1. Ge<sub>4</sub>C, (11-20)-cut slab, t<sub>film</sub> ≈ 7 Å, surface ∥ parent {110}_cubic: DFT (PBEsol) DOS near E<sub>F</sub> (about ±0.2 eV) 0.348 states/eV per atom